Task: estimate the DFT-PBEsol result for random substitution of silicon by zinc in TiSi2 (space group No. 70) (6.2 per 100 lattice sites, or 9% of the Si sites).
Answer: minimum Zn–Zn nearest-neighbor distance 2.60 angstrom, shortest Zn–Ti distance 2.57 angstrom, shortest Zn–Si distance 2.51 angstrom, minimum Ti–Ti nearest-neighbor distance 3.02 angstrom, shortest Ti–Si distance 2.49 angstrom and minimum Si–Si nearest-neighbor distance 2.48 angstrom